First-principles data

Task: estimate the PBEsol+D3(BJ) result for a Sn substitutional on P (SnP) (next to 1 Ga and 3 In) in ordered In0.8Ga0.2P0.4As0.6 [P1] (on 1 of 6 sublattice sites).
Answer: calculated gap between the highest occupied and lowest unoccupied levels 0.000 eV

Q: What does AM05 give for a neutral As-on-In antisite in InAlAsSb [P3m1] (36-atom cell, from the pure elements) (remark: doubtful: it includes the strain energy of another functional's geometry)?
A: The E_f is 1.42 eV.

Task: estimate the r2SCAN0 result for a neutral V vacancy (4-fold site) in Gd2V2O7 [P-1] (44-atom cell) (remark: not the ground state; doubtful).
Answer: calculated maximum gap around the Fermi energy 3.346 eV

Q: What does r²SCAN give for the (110) facet of Ta2VFe [Fm-3m] (film thickness 4.3 Å)?
A: The γ_surf is 2.67 J m⁻².

Q: What does r2SCAN+D4 give for a neutral vacancy on the Se sublattice (VSe) (site 2 of 5) in ordered In0.625Ga0.375Te0.375Se0.625 [P1] (32-site supercell, all Δμ = 0 relative to the elemental phases)?
A: The E_f is 2.79 eV.

Task: estimate the MACE-MPA-0 (machine-learned potential) result for Y2LuScO6 [P-6m2] (remark: without LO-TO splitting).
Answer: top zone-centre optical mode 638 cm⁻¹

Task: estimate the HSE06 result for a slab model of the (101) surface of Fe2Co4CGe2 (~12 Å thick ({111} of the parent cubic lattice), outermost Co replaced by Rh) (remark: doubtful).
Answer: WF 4.57 eV

Task: estimate the r²SCAN result for In2GaP3 [C2/m].
Answer: volume per atom 19.5 A^3/atom

Task: estimate the PBEsol result for a neutral vacancy on the As sublattice (VAs) (site 1 of 3) in Ga6AlAs7 [R3] (42-atom simulation cell) (remark: doubtful).
Answer: net μ_spin per cell 0.241 μB and largest atomic spin magnetic moment 0.019 μB

Q: What does LDA give for I substituting for Te in ZrTe [P-6m2] (1 in 18)?
A: The density of states within about 0.4 eV of the Fermi energy is 0.378 states/eV per atom.

Task: estimate the N12 result for a neutral Ag vacancy (site 5 of 7) in PtPdAg14 [Amm2] (32-atom cell, from the pure elements) (remark: doubtful: it includes the strain energy of another functional's geometry).
Answer: E_f 1.40 eV

Task: estimate the HSE06 result for a Pb substitutional on Sn (PbSn) (site 2 of 2) in SnF3 [Fm-3m] (on 1 of 8 sublattice sites).
Answer: calculated maximum gap around the Fermi energy 3.946 eV and calculated gap between the highest occupied and lowest unoccupied levels 3.946 eV

Q: What does PBEsol give for the (100) facet of ordered Cd0.8Zn0.2S [Imm2] (film thickness 6.1 Å)?
A: The ionization potential is 5.90 eV.

Q: What does HSE06 give for La6IrCo [R-3] (remark: doubtful: it includes the strain energy of another functional's geometry)?
A: The formation energy is -0.22 eV per atom.

Q: What does PET-OMat-S (machine-learned potential) give for the (111) facet of L12 ScRh3 (film thickness 4.5 Å)?
A: The γ_surf is 1.74 J m⁻².

Q: What does r²SCAN give for the (110) facet of LaNiAu2 [Cmcm] (film thickness 11.5 Å)?
A: The WF is 4.34 eV.

Task: estimate the r2SCAN+rVV10 result for the (10-10) facet of LaScNi2Ga2 [P-3m1] (film thickness 11.0 Å).
Answer: γ_surf 1.92 J m⁻²

Q: What does HSE06 give for the (001) facet of Tl2ZnF4 [I4/mmm] (film thickness 6.9 Å)?
A: The average nearest-neighbor distance ⟨d_NN⟩ is 2.278 Å, the film thickness measured between the outermost atomic centers is 4.170 Å and the minimum interatomic distance is 1.977 Å.

Task: estimate the PBEsol result for a neutral vacancy on the Ru sublattice (v_Ru) in V6RuPd [Pm-3] (32-site supercell, all Δμ = 0 relative to the elemental phases).
Answer: E_f 4.44 eV

Task: estimate the WC result for a F substitutional on O (FO) (site 4 of 4) in ordered Sr0.5Ca0.5SnO3 [Pmn21] (on 1 of 24 sublattice sites) (remark: doubtful: it includes the strain energy of another functional's geometry).
Answer: substitution energy E_sub -0.56 eV

Task: estimate the PBEsol result for a P substitutional on S (PS) in Pb4SnSSe4 [R3m] (on 1 of 4 sublattice sites) (remark: doubtful).
Answer: substitution energy E_sub 1.36 eV

Q: What does EAM (force field) give for Fe5Pt3PdNi [P4mm] (remark: without LO-TO splitting)?
A: The top zone-centre optical mode is 293 cm⁻¹.

Q: What does MS-PBEl give for the (001) facet of Pt5Pd4 [Immm] (film thickness 17.5 Å)?
A: The density of states within about 0.2 eV of the Fermi energy is 1.835 states/eV per atom.

Task: estimate the r²SCAN result for a Ta substitutional on Zr (TaZr) in ZrNbCu2Si4 [P4mm] (on 1 of 4 sublattice sites).
Answer: length of lattice vector a 3.610 Å, lattice constant c 8.888 Å, mean dopant-site bond length (CN = 12) 2.815 Å and ΔV_atom/V_atom -1.440 %

Task: estimate the rVV10+SOC result for a Gd substitutional on Zr (GdZr) in ordered Zr0.5Ti0.5Se2 [P2/m] (on 1 of 4 sublattice sites).
Answer: density of states within about 0.4 eV of the Fermi energy 0.244 states/eV per atom, net μ_spin per cell 6.872 μB, largest atomic spin magnetic moment 6.706 μB and largest orbital moment magnitude on any atom 0.039 μB

Q: What does r²SCAN give for the (110) facet of ordered Hf0.8Zr0.2Co [P4/mmm] (film thickness 6.6 Å) (remark: doubtful)?
A: The WF is 4.08 eV.

Q: What does r²SCAN give for SnPb3F12 [P4/mmm]?
A: The direction-averaged hole mass m_h (harmonic mean) is 0.855 m_0 and the formation energy referenced to the Fm-3m phases of SnF3 and PbF3 is -121.3 meV/atom.

Task: estimate the HSE06 result for a neutral O vacancy (3-fold site) in BaNi2Sn2O7 [I4/mmm] (24-atom cell) (remark: not the ground state).
Answer: density of states within about 0.4 eV of the Fermi energy 0.012 states/eV per atom, net μ_spin per cell 7.999 μB and largest atomic spin magnetic moment 1.749 μB

Task: estimate the r²SCAN result for a Nb substitutional on Ti (NbTi) in TiPtSi [Pnma] (on 1 of 8 sublattice sites).
Answer: length of lattice vector a 6.364 Å, b 3.794 Å, lattice constant c 7.352 Å, mean dopant-site bond length (CN = 15) 2.957 Å and ΔV_atom/V_atom 0.301 %

Q: What does HISS give for the (11-20) surface of Ir2CoPt [R3m] (4.0 Å film)?
A: The density of states within about 0.2 eV of the Fermi energy is 0.322 states/eV per atom, the spin polarization around the Fermi energy is 5.39 % and the largest atomic spin magnetic moment is 2.507 μB.

Q: What does r2SCAN+SOC give for the (100) facet of PdAu2Zn6 [C2/m] (film thickness 16.7 Å) (remark: doubtful: it includes the strain energy of another functional's geometry)?
A: The γ_surf is 1.26 J m⁻².

Task: estimate the HSE06 result for the (100) facet of B3N2P [I-4m2] (film thickness 5.5 Å) (remark: doubtful: it includes the strain energy of another functional's geometry).
Answer: γ_surf 1.33 J m⁻²